First-principles data

[r2SCAN] NiAs-type magnesium telluride, (11-24) surface plane: surface formation energy = 0.41 J m-2